Computed values

A (1 0 0) slab of Sm-Zn-Al compound SmZn2Al2 (I4/mmm) (film thickness 4.1 Å) was studied in PBEsol (remark: not the ground state), where its specific surface energy equals 1.26 J/m2.

VHf2Se2S4 (C2/m) was studied in HSE06 (remark: doubtful: it includes the strain energy of another functional's geometry), where its formation enthalpy equals -1.40 eV atom⁻¹.